Q: What does r2SCAN give for Ni₁₁As₈ [P4₁2₁2, #92]?
A: The electrons per atom (filled shells, Ni 3d) is 8.8, the band centre from the Fermi level (filled shells, Ni 3d) is -2.42 eV, the electrons per atom (filled shells, As 4s) is 1.7, the band centre from the Fermi level (filled shells, As 4s) is -12.14 eV, the electrons per atom (filled shells, As 4p) is 3.7 and the band centre from the Fermi level (filled shells, As 4p) is -4.76 eV.